Calculated properties

crystal, symmetry, system, method, bulk modulus B_0 [GPa]
K5PtCuO2, P4/mmm, using the K5PtAuO2 cell parameters, MACE-MPA-0 (machine-learned potential), 20